{"compound": "Ti₂Si₃", "space_group": "Fmmm, orthorhombic", "system": "(113) face", "method": "r²SCAN", "electron work function [eV]": 4.37}
{"compound": "Ni₄Au₂Si₇", "space_group": "C2/m, monoclinic", "system": "(401̄) face, no spin", "method": "r²SCAN", "electron work function [eV]": 4.78}
{"compound": "WMoB", "space_group": "Fmmm", "system": "(100) surface", "method": "r²SCAN", "electron work function [eV]": 5.01}
{"compound": "Zr2Ti3Os", "space_group": "R-3m", "system": "(11-23) surface", "method": "r²SCAN", "electron work function [eV]": 3.64}
{"compound": "BaPd₂Sb₂", "space_group": "I4/mmm, tetragonal", "system": "(105) face", "method": "r2SCAN+rVV10", "electron work function [eV]": 3.31}
{"compound": "Y₅Ge₄", "space_group": "Cmce, orthorhombic", "system": "(100) face", "method": "r²SCAN", "electron work function [eV]": 4.58}
{"compound": "Sc₅CN₄", "space_group": "I4/m, tetragonal", "system": "(001) face", "method": "r2SCAN+rVV10", "electron work function [eV]": 4.21}
{"compound": "Mg₃RuO₆", "space_group": "R3̄, rhombohedral", "system": "(213̄4) face", "method": "r²SCAN", "electron work function [eV]": 5.70}